Computed values

[MS2] Au14AgAl (P4/mmm), neutral vacant gold site (site 4 of 5), 32-atom supercell, referenced to the pure elements (remark: doubtful: it includes the strain energy of another functional's geometry): formation enthalpy = 1.0 eV
[SevenNet-0 (machine-learned potential)] Ac3O4I (P4/mmm), neutral Xe interstitial, 32-atom cell, from the pure elements: formation enthalpy = 3.4 eV
[MACE-MPA-0 (machine-learned potential)] BaHfS3 (Cmcm), neutral vacant barium site, 30-atom supercell, referenced to the pure elements: formation enthalpy = 5.3 eV
[DFT-PBEsol] Hf3Au5 (P4/mmm), neutral vacant gold site (site 2 of 3), 32-site supercell, μ_Au at the Au-rich limit: formation enthalpy = 1.9 eV
[DFT-HSE06] MgNb2Ir3 (P4/mmm), neutral Nb-on-Mg antisite, 24-atom cell, from the pure elements (remark: doubtful: it includes the strain energy of another functional's geometry): formation enthalpy = -0.4 eV
[MACE-MPA-0 (machine-learned potential)] Hf3Zr3CN5 (P3m1), neutral vacant hafnium site (site 1 of 3), 36-atom supercell, referenced to the pure elements: formation enthalpy = 3.3 eV
[DFT-PBEsol] Ti3CuGa3 (C2/m), neutral Ti vacancy (next to 3 Cu, 6 Ga and 4 Ti), 42-atom cell, from the pure elements: formation enthalpy = 2.2 eV
[r²SCAN+D3(BJ)] ordered Hf0.25Zr0.5Ti0.25S2 (Cm), neutral vacant sulfur site (site 6 of 8), 24-atom supercell, referenced to the pure elements: formation enthalpy = 4.1 eV
[DFT-PBEsol] Lu5Tl3 (P63/mcm), neutral O interstitial, 32-atom cell, Tl-rich: formation enthalpy = -5.7 eV
[DFT-r2SCAN] NbMoAg2Al4 (Pmm2), neutral Al vacancy (site 4 of 4), 32-atom cell, from the pure elements: formation enthalpy = 2.9 eV
[OFR2] Zr3TiWSi3 (P-6c2), neutral zirconium self-interstitial, 32-atom supercell, referenced to the pure elements (remark: doubtful: it includes the strain energy of another functional's geometry): formation enthalpy = 3.7 eV
[OFR2] MgY2S4 (Cmc21), neutral yttrium on the magnesium site, 28-atom supercell, referenced to the pure elements (remark: doubtful: it includes the strain energy of another functional's geometry): formation enthalpy = -1.4 eV